Simulation summary

reduced-density amorphous InGaZnO<sub>4</sub> (ρ = 4.75 g cm⁻³), O atom (bonded to 1 In, 1 Ga and 1 Zn at 1.83 to 2.12 Å), sample 8, generated by quenching, no defect introduced by DFT-r2SCAN (remark: such values missed their lab check; a learned potential made the glass) -> ¹⁷O C_Q 5.11 MHz, η<sub>Q</sub> 0.48